Calculated properties

amorphous Ta2O5 with 4.7 OH/nm², reaction O-H* + AlMe2(OiPr) → O-AlMe(OiPr)* + CH4 (first ligand exchange), surface cell area 1.27 nm²; r²SCAN+rVV10 (remark: one patch of a glass that a learned potential made); zero-point energy correction to the adsorption energy before reaction: 0.02 eV; change in zero-point energy from the separated reactants to the separated products: 0.00 eV